[HSE06 hybrid DFT] monoclinic BiSbTe3 (space group P2/m, No. 10), Sc-for-Sb substitution, chemically ordered alloy (remark: this method missed its lab check): only stable charge state q = 0.00 e